Simulation summary

Within DFT-PBEsol, AuCuIn2Sn6 in No. 5 is found to have a calculated band gap of 0.00 eV.
Within HSE06@PBE, KYSn2O6 in No. 38 (at 7.5 GPa) is found to have a calculated band gap of 3.75 eV.
Within PBE+rVV10L, Zr3HfO8 in P4/mmm (at 4.5 GPa) is found to have a calculated band gap of 3.54 eV.
LaRu3Si2 in No. 191 was studied in LDA (VWN), where its calculated band gap equals 0.00 eV. As measured, LaRu3Si2 (phase not stated) has a band gap of 0 eV (a metal, no gap).